Simulation summary

1. SrClI (P4/nmm): GW (G₀W₀@HSE06) computed band gap 6.32 eV
2. La3CuAl3Si2 (P-62m, No. 189): HSE06 computed band gap 0.00 eV
3. Fe4Ag5 (I4/mmm), on the lattice of Fe4Pt5: r2SCAN+rVV10 computed band gap 0.00 eV
4. Ba2CaSnTe4 (P2/m, No. 10): ωB97X computed band gap 6.11 eV
5. body-centered tetragonal indium, +3% biaxial strain in the (100) plane, other dimensions held: HISS computed band gap 0.00 eV; vs lab value: unstrained In (I4/mmm): band gap 0 eV (a metal, no gap)
6. Sr3As2 (P-3m1): HSE06 (remark: doubtful: it relaxed to a cell whose proportions differ from the given one's by over 8%) computed band gap 1.73 eV
7. Zr2SiGeO8 (I-4m2, No. 119), +2% biaxial strain in the (110) plane: QSGW computed band gap 7.89 eV
8. TaAg2Al3 (P4mm): WC computed band gap 0.00 eV
9. RhPt2Zn (Cmmm, No. 65), -1.5% biaxial strain in the (001) plane: HSE06 computed band gap 0.00 eV
10. zircon-type hafnium orthosilicate: DD-PBE0 computed band gap 8.02 eV; vs lab value: HfSiO4 (amorphous): band gap 6.0 eV
11. MgCu2In (Fm-3m, No. 225): PBEsol computed band gap 0.00 eV
12. YInAl2N4 (I-4, No. 82): HSE06 computed band gap 2.99 eV
13. Ta2Nb (I4/mmm): HSE03+SOC computed band gap 0.00 eV
14. Na4SiCN4 (C2/m, No. 12): PBEsol computed band gap 1.14 eV
15. Zn3CdO2S2 (C2, No. 5), +1% biaxial strain in the (001) plane: r2SCAN computed band gap 1.35 eV
16. In2Ga2S3Se (R3m), -1% biaxial strain in the (0001) plane: optB88-vdW computed band gap 0.67 eV
17. NaInAs2O7 (C2, No. 5): DD-RSH-CAM computed band gap 6.90 eV
18. MgSiO3 (Ibam): optB86b-vdW+U computed band gap 4.39 eV; vs lab value: MgSiO3 (enstatite, Pbca): band gap 8.8 eV (300 K, normal-incidence specular reflectance)
19. NbMoV4 (I-4m2): HSE06 computed band gap 0.00 eV
20. Gd3ZrO (P-4m2), -1.5% uniaxial strain along [001]: LDA+U computed band gap 0.00 eV
21. Ti2NbAlC2 (P3m1, No. 156): HSE06 computed band gap 0.00 eV
22. Zr3MoRh2 (P4/mmm): HSE06 computed band gap 0.00 eV
23. Cs3FI2 (P-3m1): HSE06 computed band gap 4.77 eV
24. La2Co2NiPtAs4 (C222): HSE06 computed band gap 0.00 eV